Calculated properties

## amorphous mixed oxide of indium, gallium and zinc in the atomic proportions 3:1:1, In atom (bonded to 4 O and 1 H; to 5 O without the defect; 2.02 Å from the defect) at an O vacancy holding two H (charge +2; as one H on metal and a hydroxyl; the missing O was bonded to 2 In and 1 Ga; nearest metals Ga at 1.7 Å, In at 2.3 Å, In at 2.9 Å, In at 3.3 Å and Zn at 3.4 Å)
r2SCAN results
remark: such values missed their lab check, which had only other elements; a learned potential made the glass; includes a lasting rearrangement of the glass
¹¹⁵In NMR quadrupolar coupling parameter C_Q: -314 MHz
electric-field-gradient (EFG) asymmetry η: 0.72

## the aqueous cleavage of the Si-Sb bond of SiH2(OH)-SbH2 (a cluster model of antimony-doped silicon) by water (helped by NH3), 3 further explicit waters, etchant at 1 mol/L, associative path
ωB97M-V/SMD//B3LYP-D4 results
remark: this method missed its lab check
Gibbs free energy of the product complex relative to the separated reactants at 25 °C: -46.0 kJ/mol

## 4H-SiC, defect pair of F incorporated on the C sublattice and P incorporated on the C sublattice ($\mathrm{F_{C}}$–$\mathrm{P_{C}}$), 4H polytype, charge +1, spin 1/2, on the quasi-cubic site of C and the quasi-cubic site of C, about C1 symmetry, nucleus: Si with 2 C at 1.86 to 1.89 Å, 1 P at 2.24 Å and 1 Si at 2.48 Å, 3.19 Å from the atom with the most spin
HSE06 results
remark: rough, as it's sensitive to the k-mesh; the isotropic part lacks core polarization
isotropic HFCC of ²⁹Si: -3.14 MHz
silicon-29 dipolar hyperfine coupling constant (A∥ − A$_{iso}$)/2: -6.43 MHz

## m-HfO$_{2}$($\bar{1}$11) fluorinated to 18.3 F per nm², reaction Hf* + CH3CN(g) → Hf(CH3CN)* at a top Hf atom (originally bonded to 6 F; already out on the surface, 6.3 Å from its lattice site), 1.31 nm² cell of a rebuilt version of the surface
ωB97M-V//r²SCAN+rVV10 results
remark: not checked against measurements; the surface has many rebuilt forms, and lower ones may exist; the surface is metastable, as it has a lower form
reaction energy of ligand uptake: -1.32 eV

## Ru(10$\bar{1}$1) covered with a layer of atomic O, oxygen coverage 4.5 nm⁻²
RPBE on rescaled rev-vdW-DF2 geometries results
remark: the same calculation in rev-vdW-DF2 missed its lab check on pure metals
E$_{ads}$ per O atom vs. gas-phase H$_{2}$O − H$_{2}$, negative when exothermic: -0.19 eV

## SiO2 on Si0.5Ge0.5(001) strained to Si, Si dangling bond (backed by two Si and one Ge, a model of the Pb1 centre) near the interface, 1.0 Å into the Si0.5Ge0.5 from interface 1, total charge 0, reaction: Si• + NH3 → Si-NH2 + H
RPBE results
remark: one path at one site in one model; the bonds that change differ from those named; the released atom ends up bonded, not free; not checked against measurements
energy change from the isolated neutral dangling bond and gaseous NH$_{3}$ to the initial state: 0.76 eV
saddle-point energy relative to the neutral dangling bond and NH$_{3}$ at infinite separation: 2.36 eV

## reaction Ni(CH2CHCH2)(Cp)* → Ni(CH2CCH2)(Cp)* + H* on Ni-terminated δ-Ni2Si(100) (axes b < a < c) precovered with 4.8 I per nm², 1.05 nm² of surface per periodic cell
optB88-vdW//rev-vdW-DF2 results
remark: the same calculation in rev-vdW-DF2 missed its lab check on clean surfaces' barriers; the barrier may be too high, as the path starts above the reactants' lowest state; the layer rearranges into a higher form than its reference, and a lower one may exist; a lower path may have been missed
intrinsic activation energy of the surface step, from the adsorbed reactant: 1.26 eV

## wurtzite Al$_{0.67}$Sc$_{0.33}$N(0001) capacitor with short-circuited Mo(110) electrodes, 8 cation planes thick, ordered alloy with zigzag chains of the rarer cation, bcc Mo strained to fit the film, single domain, with In in place of all the outermost cations at its top interface
RPBE on r²SCAN+rVV10 geometries results
remark: not checked against measurements; an interface reacted; such voltages were far off in lab checks, mostly with the wrong sign
built-in voltage (Φ$_{Bn}$,top − Φ$_{Bn}$,bottom)/q at D = 0: 0.14 V

## amorphous In-Ga-Zn oxide (In:Ga:Zn = 3:2:1), In atom (with a share of the trapped electrons; neighbours O at 2.11, 2.13 and 2.18 Å; nearest metal In at 2.88 Å; 3.01 Å from the defect) at interstitial H (charge -1; as a hydroxyl; nearest metals Ga at 2.6 Å, In at 2.7 Å, In at 2.8 Å, In at 3.0 Å and In at 3.4 Å)
LAK ΔSCF on r²SCAN geometries results
remark: not checked against measurements; a learned potential made the glass; it may ionize in a larger cell; metals trap two of the electrons, and in HSE06 such forms are almost never as stable as charge +1; without the cell's charged background, about 0.2 eV higher per unit of positive charge
In 3d XPS binding energy shift vs. the mean over In atoms in the defect-free film: -0.93 eV

## amorphous Ga2O3, O atom (bonded to 3 Ga; 2.96 Å from the defect) at an O vacancy holding one H (charge -1; as H on metal; the missing O was bonded to 3 Ga; nearest metals Ga at 1.5 Å, Ga at 1.7 Å, Ga at 2.0 Å, Ga at 3.1 Å and Ga at 3.3 Å)
r2SCAN results
remark: not checked against measurements; a learned potential made the glass; metals trap two of the electrons; without the cell's charged background, about 0.2 eV higher per unit of positive charge; with the core hole its sign may differ
initial-state O 1s core-level binding energy shift relative to the O average in the defect-free film: -0.82 eV
initial-state chemical shift of the O 1s XPS binding energy from the same atom's defect-free value: -0.38 eV

## aqueous-phase scission of the silicon–germanium bond in SiF$_{3}$-Ge(SiH$_{3}$)$_{3}$ (a molecular model for SiGe) by the OH⁻ ion, associative pathway, 3 additional explicit waters, etchant concentration 1 mol/L
ωB97M-V/SMD//B3LYP-D4 results
remark: this method missed its lab check
Gibbs free energy of the first intermediate (adduct) relative to the separated reactants at 25 °C: -76.3 kJ/mol
Gibbs free energy change ΔG on going from the separated reactants to the second TS (Si–Ge scission) at 25 °C: -52.4 kJ/mol
ΔG(IM2) relative to isolated reactants (bond cleaved, new group on central atom, T = 25 °C): -65.2 kJ/mol
ΔG‡ for Si-O bond formation via TS3 measured from the separated reactants at 25 °C: -57.3 kJ/mol
ΔG(isolated reactants → IM3) at 25 °C (bond broken and new group on the center in IM3): -67.8 kJ/mol
ΔG$_{INT4}$ relative to infinitely separated reactants (bond cleaved, new group on the centre), 25 °C: -62.1 kJ/mol

## amorphous Ga-Zn mixed oxide with a molar Ga-to-Zn ratio of 1:1, O atom (bonded to 2 Ga and 1 Zn; 2.68 Å from the defect) at an O vacancy (charge 0; the missing O was bonded to 2 Ga and 1 Zn; nearest metals Ga at 1.5 Å, Ga at 1.7 Å, Ga at 3.5 Å, Ga at 3.6 Å and Zn at 3.6 Å)
r2SCAN results
remark: such values missed their lab check; a learned potential made the glass; includes a lasting rearrangement of the glass
nuclear quadrupole coupling constant C_Q of ¹⁷O: 5.03 MHz
electric-field-gradient (EFG) asymmetry η: 0.18

## (0001) face of beta-Si$_{3}$N$_{4}$ carrying 6.0 NH$_{2}$ sites and 6.0 NH sites per nm², band of the rock of NH2 bonded to Si (the lower in wavenumber of 2 such; 2 modes per cell) at the reacting site after the step Ru(dmbd)(CO)3 → Ru(dmbd)(CO)2* + CO (dmbd = 2,3-dimethylbutadiene), cell covering 1.5 square nanometres
r²SCAN+rVV10 results
remark: not checked against measurements; the product may have lower forms
IR intensity per cell with the field normal to the surface: 5.3 km/mol

## amorphous In-Zn oxide (In:Zn = 1:2), O atom (bonded to 1 In and 3 Zn; 2.74 Å from the defect) at an O vacancy with one H 4.2 Å away (charge -1; as H on metal; the missing O was bonded to 2 In and 2 Zn; the metals nearest to the vacant site are In at 1.6 Å, Zn at 2.0 Å, Zn at 2.5 Å, In at 3.1 Å and Zn at 3.3 Å)
r2SCAN results
remark: such values missed their lab check; a learned potential made the glass; it may ionize in a larger cell; metals trap two of the electrons, and in HSE06 such forms are almost never as stable as charge +1
nuclear quadrupole coupling constant C_Q of ¹⁷O: -1.76 MHz
electric-field-gradient (EFG) asymmetry η: 0.71

## bare tetragonal SrTiO3(001), TiO2-ended, ordered monolayer of the amine C10H6F17N (R-NH2 → RNH2*, R = 1H,1H,2H,2H-perfluorodecyl), 1.65 molecules/nm², 1 per cell
r²SCAN+rVV10 on rev-vdW-DF2 geometries results
remark: this kind of calculation missed its lab check; such changes were mostly too negative
surface-dipole contribution to the work function change on coating (vacuum-level step, no band bending): -1.04 eV

## bare (111)-oriented iridium surface, C atom (bonded to 3 H and C; one of 2 alike) of intact adsorbed HNEt2, θ = 0.98 nm⁻²
PBEsol ΔSCF on r²SCAN+rVV10 geometries results
remark: its lab check passed, but had no case like this
C 1s core-level binding energy (CLBE, Fermi-level reference, aligned to one measured peak): 284.41 eV